Calculated properties

* zinc-blende AlP, In_Al, neutral: r²SCAN distance between In and its 4 nearest P neighbours 2.52 Å, In–P bond-stretching force constant (4 nearest P neighbours) 6.4 eV/Å²
* InP: GGA-PBEsol distance between In and its 4 nearest P neighbours 2.57 Å, In–P bond-stretching force constant (4 nearest P neighbours) 5.6 eV/Å²